Computed values

| compound | symmetry | functional | remark | E_form [eV/atom] |
|---|---|---|---|---|
| Ta-Mn-Hg compound Ta3Mn8Hg | Cm | PBE | - | -0.1 |
| TiTaAlC (titanium tantalum aluminum carbide) | P-6m2 | PBEsol | - | -0.7 |
| NbMo4 | I4/mmm | MACE-MPA-0 (machine-learned potential) | - | 0.3 |
| Mo2Re2S7Se | P3m1 | LDA | doubtful: it includes the strain energy of another functional's geometry | -0.9 |